Compound & Symmetry & Case & Theory & Result & measured \\
\hline
ZnTl$_2$F$_4$ & I4/mmm & +1% biaxial strain in the (001) plane & HSEsol & theoretical band-gap energy 4.8 eV & - \\
SnOsTaLi & F$\bar{4}$3m & - & optB88-vdW & lowest q = 0 optical phonon frequency ν$_{opt}$ (minus sign if imaginary) 144.6 cm⁻¹ & - \\
Au$_6$TaMg & P4/mmm & - & DFT (PBEsol) & V/N 17 Å³ per atom & - \\
L10 IrNb & - & -2% uniaxial strain along [001] & SCAN & theoretical band-gap energy 0.0 eV & unstrained IrNb (phase not stated): band gap = 0 eV (a metal, no gap) \\
Ni$_2$Pd$_2$CoMn & P2/m & - & DFT-LDA & net magnetic moment μ 1.0 Bohr magnetons per atom & - \\
C$_3$H$_5$ClN$_2$Se & P2$_1$/c & - & r²SCAN+D3(BJ) & theoretical band-gap energy 4.1 eV & - \\
B$_2$PAs & I$\bar{4}$2d & +0.8% uniaxial strain along [001] & r2SCAN meta-GGA & directional harmonic mean hole mass ⟨1/m$_h$*⟩⁻¹ 0.254 m_0; energy difference ΔE with respect to the unstrained lattice 0.718 meV/atom; stress along the uniaxial loading direction (positive for tension) 2.399 GPa & - \\
Zn$_4$Na$_2$KCsP$_4$ & I4mm & - & DFT (PBEsol) & V/N 22 Å³ per atom & - \\